{"formula": "InGaSe2", "sg": "R3m", "xc": "PBE+D3(BJ)", "theoretical band gap [eV]": 0.36}